HSE run on chalcopyrite copper aluminum ditelluride, (102)-oriented surface, outermost layer CuAlTe2, subsurface CuAlTe2, from the bulk band edges finished: EA = 3.12 eV
r²SCAN run on TiZr2Ba3O9 (space group P-3m1, no. 164), (01-11)-oriented surface, outermost layer Ba3O3, subsurface Zr2TiO6, from the bulk band edges finished: EA = 0.69 eV
r²SCAN run on strontium metaphosphate (space group P21/c, no. 14), (010)-oriented surface, outermost layer O, subsurface PO, O, O and P, from the bulk band edges finished: EA = 4.02 eV
HSE run on CrGaTeO6 (space group P42nm, no. 102), (110)-oriented surface, outermost layer 3 O, subsurface Ga2Cr2Te2O6, from the bulk band edges finished: EA = 4.81 eV
HSE run on SrLiN (space group P42/mmc, no. 131), (001)-oriented surface, outermost layer a half layer of LiN, subsurface Sr, from the bulk band edges finished: EA = 0.84 eV
HSE run on Ag3SiF7 (space group Cm, no. 8), (010)-oriented surface, outermost layer Ag, subsurface 2 F, from the bulk band edges finished: EA = 5.57 eV
HSE run on ZnCu2SiSeS3 (space group Cm, no. 8), (001)-oriented surface, outermost layer a half layer of Cu, subsurface 2 S, from the bulk band edges finished: EA = 3.18 eV
r²SCAN run on FeSi64 (space group P-43m, no. 215), (110)-oriented surface, outermost layer 16 Si, subsurface 16 Si and FeSi16, from the bulk band edges finished: EA = 4.54 eV
HSE run on CaMoO3 (space group P21/c), (100) surface, ending in O over Mo and O, from the bulk band edges finished: EA = 2.85 eV
HSE run on SnB4S7 (space group Pmn21, no. 31), (100)-oriented surface, outermost layer BS2, subsurface S, from the bulk band edges finished: EA = 3.18 eV
HSE run on GaZn2AgSe4 (space group I-42m, no. 121), (101)-oriented surface, outermost layer a half layer of Ag, subsurface Se, from the bulk band edges finished: EA = 4.21 eV
HSE run on Ag2AlBSe4 (space group I-4), (102) surface, ending in 2 Se over Ag2AlBSe, from the bulk band edges finished: EA = 3.84 eV
r²SCAN run on cubic strontium stannate, (100)-oriented surface, outermost layer SnO2, subsurface SrO, from the bulk band edges finished: EA = 3.27 eV
HSE run on Ag3InP2O8 (space group C2/m, no. 12), (110)-oriented surface, outermost layer AgO (out of AgPO), subsurface P (out of AgPO) and 2 O, from the bulk band edges finished: EA = 4.44 eV
HSE run on TiSi2-type Al2Ru, (010)-oriented surface, outermost layer Al, subsurface Ru, from the bulk band edges finished: EA = 3.87 eV
r²SCAN run on Ga2Cu2TeSe3 (space group C2, no. 5), (110)-oriented surface, outermost layer Cu, subsurface Se, from the bulk band edges finished: EA = 4.49 eV
HSE run on beta-chromium phosphate, (001)-oriented surface, outermost layer a half layer of Cr, subsurface O, from the bulk band edges finished: EA = 2.77 eV
r²SCAN run on skutterudite Co2Ge3S3 (space group R-3, no. 148), (01-12)-oriented surface, outermost layer S, subsurface Ge, from the bulk band edges finished: EA = 4.07 eV
HSE run on potassium oxopentachloromolybdate(V) (space group Pnma, no. 62), (100)-oriented surface, outermost layer a half layer of Cl, subsurface Cl, from the bulk band edges finished: EA = 4.43 eV
HSE run on MoEuO4F (space group P21/c, no. 14), (010)-oriented surface, outermost layer O, subsurface O, from the bulk band edges finished: EA = 6.30 eV
r²SCAN run on CuBa2F6 (space group Cmce, no. 64), (311)-oriented surface, outermost layer F, subsurface 2 F, from the bulk band edges finished: EA = 4.34 eV
r²SCAN run on Y3SbO7 (space group Cmcm, no. 63), (011)-oriented surface, outermost layer O, subsurface 2 O, from the bulk band edges finished: EA = 2.58 eV
HSE run on orthorhombic perovskite bismuth indate (space group Pna21, no. 33), (010)-oriented surface, outermost layer O, subsurface O and O, from the bulk band edges finished: EA = 2.48 eV
HSE run on CaCo3P4O14 (space group P21/c, no. 14), (10-1)-oriented surface, outermost layer a half layer of O, subsurface Co, O (out of PO), O, P (out of PO), a half layer of O and O, from the bulk band edges finished: EA = 2.98 eV
r2SCAN+U run on rubidium hexafluorouranate(IV) (space group Cmcm, no. 63), (021)-oriented surface, outermost layer F, subsurface Rb and 3 F, from the bulk band edges finished: EA = 2.66 eV
r²SCAN run on TaTmSr2O6 (space group P21/c, no. 14), (10-1)-oriented surface, outermost layer O, subsurface O and O, from the bulk band edges (remark: 4f levels left out) finished: EA = 1.88 eV
HSE run on tetragonal zircon bismuth vanadate, (110)-oriented surface, outermost layer 2 O, subsurface BiV, from the bulk band edges finished: EA = 4.60 eV
r²SCAN run on RbLi6(BO3)2F (space group Pnma), (031) surface, ending in 0.5 F (out of Li2B2O2F) over half a plane of Rb, 0.5 Li (out of 2 Li), 1.5 Li (out of 2 Li), half a plane of Rb, O, LiO, O, Li2B2O2F0.5 (out of Li2B2O2F) and LiO, from the bulk band edges finished: EA = 0.12 eV
HSE run on BaGa2O(BO3)2 (space group R32), (10-14) surface, ending in O over Ga, O and O, from the bulk band edges finished: EA = 1.49 eV
HSE run on HgMgSi2As4 (space group I-4, no. 82), (001)-oriented surface, outermost layer a half layer of HgSi, subsurface 2 As, from the bulk band edges finished: EA = 3.91 eV
HSE run on VAg2F6 (space group P42/mnm, no. 136), (001)-oriented surface, outermost layer Ag, subsurface 2 F, from the bulk band edges finished: EA = 4.13 eV
HSE run on MgMn(CO3)2 (space group R-3), (01-12) surface, ending in half a plane of O over half a plane of C2O2, half a plane of O and MgMn, from the bulk band edges finished: EA = 2.30 eV